| Crystal | Case | Theory | Remark | Result |
|---|---|---|---|---|
| hexagonal 2H-MoSe2 (P63/mmc) with Se sites 2.08% occupied by Cl (6.7×10²⁰ dopants/cm³) | bulk layered crystal, periodic array of neutral dopants, at the undoped r2SCAN+rVV10 lattice, site symmetry 3m, no spin-orbit coupling | LAK on r2SCAN+rVV10 geometries | not checked against measurements; another form is close in energy, and other methods may prefer it; its carriers are neither clearly free nor bound | energy of the conduction valley at 0.25 of the way from K to H relative to the band edge (undoped host) 0.172 eV; depth of the valence valley at K below the valence band edge (undoped host) 0.315 eV; change on doping in the depth of the valence valley at K below the valence band edge -0.006 eV |
| 2H-WSe2 (P63/mmc) with Re on 3.12% of the W sites (5.0×10²⁰ cm⁻³) | bulk layered crystal, periodic array of neutral dopants, at the undoped r2SCAN+rVV10 lattice, site symmetry mm2, no spin-orbit coupling | r2SCAN on r2SCAN+rVV10 geometries | not checked against measurements; another form is close in energy, and other methods may prefer it | energy of the conduction valley at 0.25 of the way from K to H relative to the band edge (undoped host) 0.255 eV; depth of the valence valley at K below the valence band edge (undoped host) 0.225 eV; change on doping in the depth of the valence valley at K below the valence band edge -0.013 eV |
| 2H-WSe2:F (P63/mmc, 6.25% Se-site substitution, [F] = 2.0×10²¹ cm⁻³) | bulk layered crystal, periodic array of neutral dopants, at the undoped r2SCAN+rVV10 lattice, site symmetry m, no spin-orbit coupling | r2SCAN on r2SCAN+rVV10 geometries | not checked against measurements; another form is close in energy, and other methods may prefer it | energy of the conduction valley at 0.25 of the way from K to H relative to the band edge (undoped host) 0.255 eV; change on doping in the energy of the conduction valley at 0.25 of the way from K to H relative to the band edge 0.005 eV; depth of the valence valley at K below the valence band edge (undoped host) 0.224 eV; change on doping in the depth of the valence valley at K below the valence band edge -0.002 eV |